Computed values

Calculations on orthorhombic Cd3MgSeTe3 in Amm2 with r2SCAN yield a formation energy of -0.73 eV per atom.

Calculations on K2SBr6 in Fm-3m with PBEsol yield a mean electronic relative permittivity of 5.353, a long-wavelength refractive index (mean over directions) of 2.314 and a birefringence (extraordinary less ordinary index) of 0.000.